First-principles data

According to r2SCAN + defect scattering theory, an Ir_Si center in IrSi (space group No. 62) (remark: not checked against measurements; the crystal distorts easily, so it may depend on the cell; only the initial slope, as a whole at.% may add far less; may depend on the cell's size; may not be converged with the cell's size) has a residual resistivity in the dilute limit (averaged over directions) of 208 μΩ cm per at.%, a residual resistivity in the dilute limit (along a) of 408 μΩ cm per at.%, a residual resistivity in the dilute limit (along b) of 37.6 μΩ cm per at.% and a residual resistivity in the dilute limit (along c) of 179 μΩ cm per at.%.
According to PBEsol + Landauer transport, the (10-12)[1-210] symmetrical tilt boundary in hexagonal close-packed osmium (remark: the same calculation in r2SCAN missed its lab check) has a specific resistance of 0.768 fΩ m², a mean electron reflection probability of 52.9 % and a Landauer conductance per area of 0.6889 ×10¹⁵ S/m².
At the r2SCAN+rVV10 level, wurtzite ZnO with Sn on 4.17% of the cation sites and compensating vacancies on 4.17% of the cation sites (stress-free, one quasi-random Zn44Sn2O48 cell) shows a volume per cation site of 23.48 Å³, a c/a ratio of 1.570 and a mean internal parameter u of 0.3929.
At the ωB97M-V without VV10//ωB97X-D3(BJ) level, gaseous SiF2(NH2)2 (name: diaminodifluorosilane) (remark: not checked against measurements) shows a mean static electronic polarizability of 6.07 Å³.
According to HSE06 on r2SCAN geometries, an O atom (neighbours Ga at 1.85 Å (which has 4 O), Ga at 1.88 Å (4 O), In at 2.09 Å (5 O); 2.36 Å from the defect) at interstitial H (charge 0; as H on metal; nearest metals Ga at 2.0 Å, Ga at 2.7 Å, Ga at 2.8 Å, Ga at 3.0 Å and Ga at 3.1 Å) in amorphous InGaO_x (In/Ga = 1/2) (remark: a learned potential made the glass; this form is never the stable one in HSE06) has an isotropic ¹⁷O hyperfine coupling of -38.2 MHz, a principal ¹⁷O hyperfine value (smallest in size) of -29.8 MHz, a principal ¹⁷O hyperfine value (middle in size) of -30.3 MHz and a principal ¹⁷O hyperfine value (largest in size) of -54.5 MHz.
At the r2SCAN level, Ru on Ti's site in amorphous Ru50Ti50 (mean over sites) (remark: not checked against measurements; a learned potential made the glass; only 1 site gave a value) shows a substitution energy (against bulk Ru and bulk Ti) of 0.94 eV.
According to r2SCAN+rVV10, coherently strained Ti on Rh(110) (1 ML thick) (remark: the slab's magnetism may be an artefact) has a work function of 3.23 eV, a shortest distance from the first layer to substrate Rh of 2.46 Å, a Bader charge per atom of the first layer of 1.16 e, a magnitude of the top layer's Hirshfeld spin moment per atom of 0.01 μB and a top layer's d-band centre relative to the Fermi level of 0.74 eV.
According to r2SCAN on r2SCAN+rVV10 geometries, one H2O molecule in a-Si2N2O (most stable site in a single supercell, center 2.35 Å from the nearest unperturbed host atom, shortest guest–host distance d(H–O) = 1.79 Å) (remark: not checked against measurements; a learned potential made the glass; for the intact gas, which may also react with the glass) has a solution energy (from the free gas, negative if bound) of -0.18 eV.
At the scalar-relativistic CCSD(T) level, an isolated Mn⁰–Sr⁰ atom pair (lowest state found, E(AB) − E(A) − E(B)) (remark: not checked against measurements) shows an interaction energy (1.4 Å apart) of 20.48 eV, an interaction energy (2.8 Å apart) of 1.093 eV and an interaction energy (3 Å apart) of 0.578 eV.
At the optB88-vdW//rev-vdW-DF2 level, SiCl2CH3(ads) → CH3(ads) + SiCl2(ads) on δ-Ni2Si(100) with Ni termination, axes b < a < c (remark: the same calculation in rev-vdW-DF2 missed its lab check) shows an activation barrier from the adsorbed reactant of 0.86 eV.
According to ωB97X-D3(BJ), gaseous Ta(NtBu)(NEt2)⁻ (doublet, anion of: (tert-butylimido)(diethylamido)tantalum) has a shortest Ta-N distance (center to ligand) of 1.800 Å, a longest Ta-N distance (center to ligand) of 2.060 Å and a N-Ta-N angle of 134 degrees.
According to LAK ΔSCF on r2SCAN geometries, the mean line of the regular O atoms 3 to 5.5 Å from the metal in the amorphous Ta2O5 in a stack of amorphous Ta2O5 between TiN(001) electrodes with 5.2 more O per nm² (remark: one small model of the interface; the oxide's binding energies are probably too high) has a core-level O 1s binding energy (from the Fermi level, calibrated to one measured line) of 530.43 eV.
According to r2SCAN+rVV10, N2O adsorbed on bare NiAl(110) (coverage 1.08 per nm², intact) (remark: at best metastable, as a reacted form is lower in r2SCAN+rVV10) has a shortest bond from adsorbate N to surface Ni of 1.92 Å, a shortest bond from adsorbate N to surface Al of 1.89 Å, a shortest bond from adsorbate O to surface Al of 1.82 Å, a largest change in N-O bond length on adsorption of 0.191 Å and a largest change in N-N bond length on adsorption of 0.168 Å.
At the r2SCAN+rVV10 in VASP level, BH3 on unpassivated TiN(100) (adsorbed as the whole molecule, 0.86 per square nanometre) (remark: this method missed its lab check) shows an adsorption energy (against half a free B2H6 molecule) of -1.44 eV.
At the r2SCAN with HSE06 band edges level, a Ge_Si center in Si (dopant-favourable growth limit, (Δμ_Ge, Δμ_Si) = (0, 0) eV with respect to the elements) (remark: not checked against measurements) shows a formation energy with Fermi level at valence band top (charge 0) of 0.04 eV and a formation energy with Fermi level in mid gap of 0.04 eV.
At the r2SCAN level, Au on Al's site in Al3Sc (space group Pm-3m) (remark: not checked against measurements) shows a solution energy (against bulk Au and bulk Al) of -0.73 eV.